First-principles data

[r2SCAN+rVV10] α-cristobalite SiO2(101) with 4.9 single silanols per nm², etch step (*O)SnF3 + HF(g) + H2O(g) → *OH + H2O(g) + SnF4(g) (HF breaking the last Sn-O back bond, with H2O as the proton's relay; once the site has reacted with 2 HF; Sn in place of the reacting Si atom; the site also has a dative bond to *OH), 1.63 nm² cell (remark: not checked against measurements; a better way to the gas may need less; other bonds change too): product desorption energy (total for both gas molecules) = 2.47 eV
[HSE06] alpha-Al2O3 (space group R-3c), C on Al's site next to a vacancy of Al, charge +2, spin 2, about C1 symmetry, nucleus: O with 3 Al at 1.87 to 1.94 Å, 5.07 Å from the atom with the most spin, mean of 2 alike (remark: the ground state is unsure): oxygen-17 hyperfine interaction tensor eigenvalue closest to zero = 18.0 MHz, ¹⁷O HFC principal value A_ii (second largest in magnitude) = 18.2 MHz, ¹⁷O A-tensor eigenvalue of largest magnitude = -72.4 MHz, core contribution to the ¹⁷O Fermi contact term = 25.3 MHz
[r2SCAN] amorphous InGaZnO4 of low density (5.24 g/cm³), In atom (bonded to 5 O; 3.97 Å from the defect) at interstitial H (charge -1; as a hydroxyl; nearest metals Ga at 2.5 Å, In at 2.6 Å, In at 2.9 Å, Ga at 2.9 Å and In at 3.0 Å) (remark: not checked against measurements; a learned potential made the glass; metals trap two of the electrons, and in HSE06 such forms are almost never as stable as charge +1; includes a lasting rearrangement of the glass; without the cell's charged background, about 0.2 eV higher per unit of positive charge; with the core hole its sign may differ): In 1s BE shift (initial state only) vs. mean In BE of the defect-free film = -0.18 eV, initial-state chemical shift of the In 1s XPS binding energy from the same atom's defect-free value = -0.14 eV
[RPBE//rev-vdW-DF2] reaction Mo(CH2CHCH2)Cp(CO)2* → Mo(CH2CHCH)Cp(CO)2* + H* on Mo(110) (remark: it probably has a faster way to split): activation energy from the adsorbed reactant = 0.86 eV, energy of the activated complex relative to the reactant in the gas phase = -1.47 eV
[r2SCAN ΔSCF] Si, substitutional platinum atom complexed with a fluorine interstitial (Pt_Si–Fᵢ), charge -1, atom: Si with 3 Si at 2.25 to 2.31 Å and 1 Pt at 2.41 Å, bonded to the defect's own Si (remark: such values missed their lab check; one k-point can split like atoms by about 0.3 eV; the frozen core may make Si's shifts 10 to 20% too large): binding-energy shift of the Si 2p photoemission peak from its position in the defect-free material = -1.03 eV, Si 2p initial-state CLS vs. defect-free bulk = -0.93 eV, core-hole screening component of the silicon 2p XPS chemical shift vs. the defect-free crystal = -0.10 eV
[r2SCAN] wurtzite BeO (space group P63mc), vacancy of O next to interstitial H, charge -1, atom: Be with 1 H at 1.36 Å and 3 O at 1.70 to 1.81 Å, 1.4 Å from the defect: QTAIM atomic charge of Be in the ground state = 1.67 e, change in Be Bader charge relative to the perfect crystal = -0.05 e
[LAK on r2SCAN geometries] non-crystalline In-Ga oxide of metal composition In:Ga = 1:2, O atom (bonded to 1 In and 2 Ga; 3.46 Å from the defect) at an O vacancy holding one H (charge +1; as H on metal; the missing O was bonded to 1 In and 3 Ga; nearest metals Ga at 2.1 Å, Ga at 2.1 Å, In at 2.2 Å, Ga at 2.4 Å and Ga at 3.2 Å) (remark: such values missed their lab check; a learned potential made the glass): ¹⁷O quadrupolar coupling constant C_Q = 5.11 MHz
[transition-state theory on rev-vdW-DF2//r2SCAN+rVV10 (no better than guessing on published processes)] clean W(110) compared with amorphous HfO₂ with an OH density of 6.7 nm⁻², initial uptake of tetrakis(dimethylamido)hafnium after the inhibitor N,N-dimethylaniline (100 Pa; a layer with a one-molecule gap in each cell wherever it stays), precursor supplied at 10 Pa (remark: this method missed its lab check on sticking probabilities; first steps on ideal surfaces, not a film's selectivity; one patch of a glass that a learned potential made; this approach missed its lab check on selectivity; uptake on W(110) is rough): decadic logarithm of the uptake rate ratio r(W(110))/r(HfO₂) at 150 °C = -5.4, decadic logarithm of the uptake rate ratio r(W(110))/r(HfO₂) at 250 °C = -6.5, decadic logarithm of the uptake rate ratio r(W(110))/r(HfO₂) at 350 °C = -6.9